Formula	Symmetry	Method	Bulk elastic modulus [GPa]
ZnIn₂Bi	P4/mmm, #123	r2SCAN+rVV10	50
GeTa₃(PO₄)₆	R3, #146	r2SCAN	67
Rh₂Ge₃	C2/m, #12	r2SCAN	140
LaPt4Zn6	P-6m2	r2SCAN	134
Ba2InGa4Al3	P-4m2	r2SCAN	53
YMg₅Pd	Cmcm, #63	r2SCAN	52
MgAg₂Bi	P4/mmm, #123	r2SCAN	66
TiTaMo₆	Amm2, #38	r2SCAN	244
ThCoGa	P-62m	r2SCAN	118
Sr₄La₂Sb₃O₂	I4/mmm, #139	r2SCAN+rVV10	52
YbGa2Se4	Cccm	r2SCAN+rVV10	43
C₁₁H₂₀N₂O₃	P1, #1	r2SCAN+rVV10	14
SrLaPSe	R3m	r2SCAN+rVV10	59
AgMgIn₂Te₄	Fmm2, #42	r2SCAN+rVV10	33
CaPt₂ZnGa	I4̄m2, #119	r2SCAN	107
MgAgAu₄Al₂	R3̄m, #166	r2SCAN	125